Calculated properties

We ran r2SCAN on BaBe2(BO3)2 (space group Fddd) and found that its phonon mean free path at 50% cumulative lattice thermal conductivity at 300 K (BTE, r2SCAN) is 8.5 nm, its average lattice thermal conductivity κ_L at 300 K without isotope scattering (Boltzmann transport equation, r2SCAN) is 4.41 W m⁻¹ K⁻¹ and its 4-phonon to total scattering rate ratio for heat-carrying modes (phonon BTE, r2SCAN, 300 K) is 13.9 %.
We ran r2SCAN on hexagonal CdWN₂ (space group P6₃/mmc) and found that its phonon mean free path at 50% cumulative lattice thermal conductivity at 300 K (BTE, r2SCAN) is 24.5 nm, its 4-phonon to total scattering rate ratio for heat-carrying modes (phonon BTE, r2SCAN, 300 K) is 10.7 % and its ratio of polycrystalline to single-crystal lattice thermal conductivity for 50 nm grains at 300 K in r2SCAN is 65.2 %.
We ran r²SCAN+rVV10 on ilmenite-type TiSnO₃ (space group R-3) and found that its phonon mean free path at 50% cumulative lattice thermal conductivity at 300 K (BTE, r2SCAN) is 151.7 nm, its average lattice thermal conductivity κ_L at 300 K without isotope scattering (Boltzmann transport equation, r2SCAN) is 10.76 W m⁻¹ K⁻¹, its 4-phonon to total scattering rate ratio for heat-carrying modes (phonon BTE, r2SCAN, 300 K) is 5.9 % and its gain in phonon thermal conductivity at 300 K on removing isotope scattering (r2SCAN with a dispersion correction) is 1.2 %.
When In4SbAs3 (space group P-43m) is calculated with r²SCAN+rVV10, the phonon mean free path at 50% cumulative lattice thermal conductivity at 300 K (BTE, r2SCAN) is 252.0 nm and the 4-phonon to total scattering rate ratio for heat-carrying modes (phonon BTE, r2SCAN, 300 K) is 20.9 %.
When HgInAsSe (space group R3m) is calculated with r2SCAN, the phonon mean free path at 50% cumulative lattice thermal conductivity at 300 K (BTE, r2SCAN) is 13.0 nm and the 4-phonon to total scattering rate ratio for heat-carrying modes (phonon BTE, r2SCAN, 300 K) is 34.1 %.
We ran r²SCAN+rVV10 on orthorhombic GdTe₃ (space group Cmcm) and found that its phonon mean free path at 50% cumulative lattice thermal conductivity at 300 K (BTE, r2SCAN) is 13.0 nm and its 4-phonon to total scattering rate ratio for heat-carrying modes (phonon BTE, r2SCAN, 300 K) is 15.3 %.
When tetragonal AgCu₂AsTe₄ (space group I-42m) is calculated with r2SCAN, the phonon mean free path at 50% cumulative lattice thermal conductivity at 300 K (BTE, r2SCAN) is 46.6 nm and the Γ_4ph/Γ_total of heat-carrying phonons (r2SCAN, 300 K) is 19.6 %.
We ran r²SCAN+rVV10 on triclinic LaB₂O₄Cl (space group P-1) and found that its phonon mean free path at 50% cumulative lattice thermal conductivity at 300 K (BTE, r2SCAN) is 6.6 nm, its average lattice thermal conductivity κ_L at 300 K without isotope scattering (Boltzmann transport equation, r2SCAN) is 4.28 W m⁻¹ K⁻¹ and its 4-phonon to total scattering rate ratio for heat-carrying modes (phonon BTE, r2SCAN, 300 K) is 11.0 %.
We ran r²SCAN+rVV10 on tetragonal Ga₂BiAs (space group I-42d) and found that its phonon mean free path at 50% cumulative lattice thermal conductivity at 300 K (BTE, r2SCAN) is 307.7 nm and its 4-phonon to total scattering rate ratio for heat-carrying modes (phonon BTE, r2SCAN, 300 K) is 10.3 %.
We ran r2SCAN on rhombohedral Nb₃N₂ (space group R-3c) and found that its phonon mean free path at 50% cumulative lattice thermal conductivity at 300 K (BTE, r2SCAN) is 110.8 nm and its 4-phonon to total scattering rate ratio for heat-carrying modes (phonon BTE, r2SCAN, 300 K) is 11.1 %.
When CdMnAl4Se8 (space group P-4) is calculated with r²SCAN+rVV10, the phonon mean free path at 50% cumulative lattice thermal conductivity at 300 K (BTE, r2SCAN) is 106.5 nm and the 4-phonon to total scattering rate ratio for heat-carrying modes (phonon BTE, r2SCAN, 300 K) is 10.0 %.
When orthorhombic ZnBe₂S₃ (space group Fdd2) is calculated with r²SCAN+rVV10, the phonon mean free path at 50% cumulative lattice thermal conductivity at 300 K (BTE, r2SCAN) is 347.9 nm, the average lattice thermal conductivity κ_L at 300 K without isotope scattering (Boltzmann transport equation, r2SCAN) is 21.29 W m⁻¹ K⁻¹ and the 4-phonon to total scattering rate ratio for heat-carrying modes (phonon BTE, r2SCAN, 300 K) is 5.0 %.
We ran r2SCAN on cubic ordered InSb₀.₁₂₅As₀.₈₇₅ (space group F-43m) and found that its phonon mean free path at 50% cumulative lattice thermal conductivity at 300 K (BTE, r2SCAN) is 363.4 nm, its 4-phonon to total scattering rate ratio for heat-carrying modes (phonon BTE, r2SCAN, 300 K) is 17.0 % and its r2SCAN isotope effect P = (κ_pure − κ_nat)/κ_nat on the lattice thermal conductivity at 300 K is 0.22 %.
When Ge3Te4 (space group R-3m) is calculated with r²SCAN+rVV10, the phonon mean free path at 50% cumulative lattice thermal conductivity at 300 K (BTE, r2SCAN) is 10.7 nm and the 4-phonon to total scattering rate ratio for heat-carrying modes (phonon BTE, r2SCAN, 300 K) is 10.0 %.
We ran r2SCAN on Y4CuS3 (space group Cmmm) and found that its phonon mean free path at 50% cumulative lattice thermal conductivity at 300 K (BTE, r2SCAN) is 75.9 nm, its 4-phonon to total scattering rate ratio for heat-carrying modes (phonon BTE, r2SCAN, 300 K) is 6.4 % and its r2SCAN isotope effect P = (κ_pure − κ_nat)/κ_nat on the lattice thermal conductivity at 300 K is 0.64 %.
When orthorhombic ZrSnTe₄ (space group Cmc2₁) is calculated with r²SCAN+rVV10, the phonon mean free path at 50% cumulative lattice thermal conductivity at 300 K (BTE, r2SCAN) is 45.8 nm and the 4-phonon to total scattering rate ratio for heat-carrying modes (phonon BTE, r2SCAN, 300 K) is 5.4 %.
We ran r2SCAN on 14H-SiC (space group P3m1) and found that its phonon mean free path at 50% cumulative lattice thermal conductivity at 300 K (BTE, r2SCAN) is 541.0 nm, its average lattice thermal conductivity κ_L at 300 K without isotope scattering (Boltzmann transport equation, r2SCAN) is 382.46 W m⁻¹ K⁻¹, its 4-phonon to total scattering rate ratio for heat-carrying modes (phonon BTE, r2SCAN, 300 K) is 1.1 % and its r2SCAN isotope effect P = (κ_pure − κ_nat)/κ_nat on the lattice thermal conductivity at 300 K is 12.8 %.
We ran r2SCAN on triclinic In₅SnSb₃Te (space group P1) and found that its phonon mean free path at 50% cumulative lattice thermal conductivity at 300 K (BTE, r2SCAN) is 155.8 nm and its 4-phonon to total scattering rate ratio for heat-carrying modes (phonon BTE, r2SCAN, 300 K) is 16.4 %.
We ran r2SCAN on cubic Zr₃Al₃N (space group Fd-3m) and found that its phonon mean free path at 50% cumulative lattice thermal conductivity at 300 K (BTE, r2SCAN) is 69.4 nm and its 4-phonon to total scattering rate ratio for heat-carrying modes (phonon BTE, r2SCAN, 300 K) is 3.0 %.
When monoclinic HfSe₂S (space group P2₁/m) is calculated with r²SCAN+rVV10, the phonon mean free path at 50% cumulative lattice thermal conductivity at 300 K (BTE, r2SCAN) is 5.5 nm, the average lattice thermal conductivity κ_L at 300 K without isotope scattering (Boltzmann transport equation, r2SCAN) is 2.05 W m⁻¹ K⁻¹, the 4-phonon to total scattering rate ratio for heat-carrying modes (phonon BTE, r2SCAN, 300 K) is 23.0 % and the largest eigenvalue of κ_lat (r2SCAN, phonon BTE, T = 300 K) is 3.65 W m⁻¹ K⁻¹.
We ran r²SCAN+rVV10 on orthorhombic InAsSe (space group Pnma) and found that its phonon mean free path at 50% cumulative lattice thermal conductivity at 300 K (BTE, r2SCAN) is 48.1 nm and its 4-phonon to total scattering rate ratio for heat-carrying modes (phonon BTE, r2SCAN, 300 K) is 10.2 %.
When V2OF5 (space group P1) is calculated with r2SCAN, the phonon mean free path at 50% cumulative lattice thermal conductivity at 300 K (BTE, r2SCAN) is 13.3 nm and the 4-phonon to total scattering rate ratio for heat-carrying modes (phonon BTE, r2SCAN, 300 K) is 9.4 %.
We ran r²SCAN+rVV10 on LiMn3Cl8 (space group C2/m) and found that its phonon mean free path at 50% cumulative lattice thermal conductivity at 300 K (BTE, r2SCAN) is 16.9 nm and its 4-phonon to total scattering rate ratio for heat-carrying modes (phonon BTE, r2SCAN, 300 K) is 8.3 %.
We ran r2SCAN on orthorhombic Cu₂GeTe₂Se (space group Cmc2₁) and found that its phonon mean free path at 50% cumulative lattice thermal conductivity at 300 K (BTE, r2SCAN) is 66.3 nm and its 4-phonon to total scattering rate ratio for heat-carrying modes (phonon BTE, r2SCAN, 300 K) is 13.1 %.
We ran r2SCAN on orthorhombic Ba₅Ga₆O₁₄ (space group Cmc2₁) and found that its phonon mean free path at 50% cumulative lattice thermal conductivity at 300 K (BTE, r2SCAN) is 30.0 nm and its 4-phonon to total scattering rate ratio for heat-carrying modes (phonon BTE, r2SCAN, 300 K) is 7.2 %.
We ran r2SCAN on trigonal BaMn₂Bi₂ (space group P-3m1) and found that its phonon mean free path at 50% cumulative lattice thermal conductivity at 300 K (BTE, r2SCAN) is 45.8 nm and its 4-phonon to total scattering rate ratio for heat-carrying modes (phonon BTE, r2SCAN, 300 K) is 11.7 %.
We ran r2SCAN on monoclinic Sc₄GeTe₄ (space group C2/m) and found that its phonon mean free path at 50% cumulative lattice thermal conductivity at 300 K (BTE, r2SCAN) is 58.4 nm, its 4-phonon to total scattering rate ratio for heat-carrying modes (phonon BTE, r2SCAN, 300 K) is 4.8 % and its r2SCAN isotope effect P = (κ_pure − κ_nat)/κ_nat on the lattice thermal conductivity at 300 K is 2.28 %.
When stannite Cu2HgGeTe4 (space group I-42m) is calculated with r2SCAN, the phonon mean free path at 50% cumulative lattice thermal conductivity at 300 K (BTE, r2SCAN) is 92.4 nm and the 4-phonon to total scattering rate ratio for heat-carrying modes (phonon BTE, r2SCAN, 300 K) is 18.8 %.
When rhombohedral Mg₂GaCr₃S₈ (space group R-3m) is calculated with r2SCAN, the phonon mean free path at 50% cumulative lattice thermal conductivity at 300 K (BTE, r2SCAN) is 126.5 nm and the 4-phonon to total scattering rate ratio for heat-carrying modes (phonon BTE, r2SCAN, 300 K) is 4.3 %.
We ran r2SCAN on hexagonal BaGa₂O₄ (space group P6₃) and found that its phonon mean free path at 50% cumulative lattice thermal conductivity at 300 K (BTE, r2SCAN) is 19.5 nm and its 4-phonon to total scattering rate ratio for heat-carrying modes (phonon BTE, r2SCAN, 300 K) is 17.9 %.
When tetragonal Li₂EuGeS₄ (space group I-42m) is calculated with r2SCAN, the phonon mean free path at 50% cumulative lattice thermal conductivity at 300 K (BTE, r2SCAN) is 18.5 nm and the 4-phonon to total scattering rate ratio for heat-carrying modes (phonon BTE, r2SCAN, 300 K) is 6.7 %.
We ran r²SCAN+rVV10 on rhombohedral ZrSnO₃ (space group R-3) and found that its phonon mean free path at 50% cumulative lattice thermal conductivity at 300 K (BTE, r2SCAN) is 117.2 nm, its average lattice thermal conductivity κ_L at 300 K without isotope scattering (Boltzmann transport equation, r2SCAN) is 11.01 W m⁻¹ K⁻¹ and its 4-phonon to total scattering rate ratio for heat-carrying modes (phonon BTE, r2SCAN, 300 K) is 5.7 %.